{"formula": "Al3AuHf3NiPd", "sg": "P3", "case": "neutral missing Hf atom (V_Hf), 27 atoms per supercell, pure elements as reference", "xc": "HSE06", "remark": "doubtful: it includes the strain energy of another functional's geometry", "defect formation energy [eV]": 3.07}